- α-cristobalite SiO2(101) with 4.9 single silanols per nm², etch step (*O)3Si(CH3) + HF(g) → (*O)2SiF(CH3) + *OH (HF breaking the Si-O back bond), 1.63 nm² cell: transition-state theory on r2SCAN+rVV10 (remark: this method missed its lab check on barriers) log₁₀[r(1 Torr, 25 °C)/s⁻¹] for reaction from the gas phase (r per free site) -13.6, log₁₀[r(1 Torr, 250 °C)/s⁻¹] for reaction from the gas phase (r per free site) -6.8, log₁₀[r(1 Torr, 600 °C)/s⁻¹] for reaction from the gas phase (r per free site) -3.1, log10 of the rate constant in s⁻¹ for passage from the adsorbed state through the TS at 25 °C -13.5, log10 of the rate constant in s⁻¹ for passage from the adsorbed state through the TS at 250 °C -2.5, log10 of the rate constant in s⁻¹ for passage from the adsorbed state through the TS at 600 °C 3.4
- clean Ge(001)-2×1, reaction NH3(g) → NH2* + H* (dissociative adsorption) at neighbouring atoms of two dimers in one row (bare Ge and bare Ge), 2.56 nm² cell: transition-state theory on r2SCAN+rVV10 (remark: this method missed its lab check on barriers) log10 of the gas-surface reaction rate in s⁻¹ per free site at a reactant gas pressure of 1 Torr and 300 °C 1.9, log10 of the gas-surface reaction rate in s⁻¹ per free site at a reactant gas pressure of 1 Torr and 400 °C 1.9, log10 of the gas-surface reaction rate in s⁻¹ per free site at a reactant gas pressure of 1 Torr and 500 °C 1.9, common logarithm of the rate constant in s⁻¹ for the adsorbed reactant to cross the barrier at 300 °C 2.4, common logarithm of the rate constant in s⁻¹ for the adsorbed reactant to cross the barrier at 400 °C 3.8, common logarithm of the rate constant in s⁻¹ for the adsorbed reactant to cross the barrier at 500 °C 4.9
- Si0.5Ge0.5(100)-2×1 with one H saturating the dangling bond of each dimer atom, etch step (*GeH)(*Si)2SiF + HF(g) → (*GeH)(*Si)SiF2 + *SiH (HF breaking the Si-Si back bond), Si site with initial bond lengths Si–F 1.62 Å, Si–Si 2.35 and 2.36 Å, Si–Ge 2.46 Å, cleavage of the 2.36 Å bond, 1.22 nm² surface cell: transition-state theory on HSE06-D3(BJ)//r2SCAN+rVV10 (remark: r2SCAN+rVV10 missed its lab check on barriers; one random arrangement of the alloy) log₁₀[r(1 Torr, 25 °C)/s⁻¹] for reaction from the gas phase (r per free site) -18.6, log₁₀[r(1 Torr, 250 °C)/s⁻¹] for reaction from the gas phase (r per free site) -9.3, log₁₀[r(1 Torr, 600 °C)/s⁻¹] for reaction from the gas phase (r per free site) -4.2, log10 of the rate constant in s⁻¹ for passage from the adsorbed state through the TS at 25 °C -14.1, log10 of the rate constant in s⁻¹ for passage from the adsorbed state through the TS at 250 °C -2.7, log10 of the rate constant in s⁻¹ for passage from the adsorbed state through the TS at 600 °C 3.4
- otherwise H-covered Si(111), reaction GeCl4(g) → GeCl3* + Cl* (dissociative adsorption) at two neighbouring top atoms (bare Si and bare Si), 1.15 nm² cell: transition-state theory on HSE06-D3(BJ)//r2SCAN+rVV10 (remark: r2SCAN+rVV10 missed its lab check on barriers) log10 of the gas-surface reaction rate in s⁻¹ per free site at a reactant gas pressure of 1 Torr and 600 °C 4.2, log10 of the gas-surface reaction rate in s⁻¹ per free site at a reactant gas pressure of 1 Torr and 800 °C 4.0, log10 of the gas-surface reaction rate in s⁻¹ per free site at a reactant gas pressure of 1 Torr and 1000 °C 3.9, common logarithm of the rate constant in s⁻¹ for the adsorbed reactant to cross the barrier at 400 °C 11.6, common logarithm of the rate constant in s⁻¹ for the adsorbed reactant to cross the barrier at 600 °C 11.9, common logarithm of the rate constant in s⁻¹ for the adsorbed reactant to cross the barrier at 800 °C 12.1
- (0001) surface of β-Si3N4 terminated by OH (6.0 nm⁻²) and NH (6.0 nm⁻²), etch step (*N)2(*NH)Si(OH) + HCl(g) → (*N)(*NH)SiCl(OH) + *NH (HCl breaking the Si-N back bond (to *N)), lateral cell size: 1.50 nm²: transition-state theory on HSE06-D3(BJ)//r2SCAN+rVV10 (remark: r2SCAN+rVV10 missed its lab check on barriers; the surface is metastable, as it has a lower form) log₁₀[r(1 Torr, 25 °C)/s⁻¹] for reaction from the gas phase (r per free site) -42.0, log₁₀[r(1 Torr, 250 °C)/s⁻¹] for reaction from the gas phase (r per free site) -23.0, log₁₀[r(1 Torr, 600 °C)/s⁻¹] for reaction from the gas phase (r per free site) -12.8, log10 of the rate constant in s⁻¹ for passage from the adsorbed state through the TS at 25 °C -37.7, log10 of the rate constant in s⁻¹ for passage from the adsorbed state through the TS at 250 °C -16.3, log10 of the rate constant in s⁻¹ for passage from the adsorbed state through the TS at 600 °C -4.9
- H-terminated 4H-SiC(000-1) with bilayer steps, reaction SiH4(g) + H* → SiH3* + H2(g) (exchange with a surface group; the molecule's Si atom gives one of its own H atoms to the leaving group, and takes the surface's) at a surface Si atom at a step's edge, 2.62 nm² simulation cell: transition-state theory on rev-vdW-DF2//r2SCAN+rVV10 (remark: not checked against measurements) log10 of the gas-surface reaction rate in s⁻¹ per free site at a reactant gas pressure of 1 Torr and 1100 °C -1.8, log10 of the gas-surface reaction rate in s⁻¹ per free site at a reactant gas pressure of 1 Torr and 1350 °C -0.5, log10 of the gas-surface reaction rate in s⁻¹ per free site at a reactant gas pressure of 1 Torr and 1600 °C 0.4
- H-covered AlN(000-1) surface, reaction SiH4(g) + H* → SiH3* + H2(g) (exchange with a surface group; the molecule's H atom bonds to the surface group's H atom, and the rest of the molecule stays on the surface) at a surface N atom, θ(H) = 3/4, in-plane cell area 1.00 nm²: transition-state theory on rev-vdW-DF2//r2SCAN+rVV10 (remark: not checked against measurements) log10 of the gas-surface reaction rate in s⁻¹ per free site at a reactant gas pressure of 1 Torr and 1100 °C 1.0, log10 of the gas-surface reaction rate in s⁻¹ per free site at a reactant gas pressure of 1 Torr and 1350 °C 1.3, log10 of the gas-surface reaction rate in s⁻¹ per free site at a reactant gas pressure of 1 Torr and 1600 °C 1.6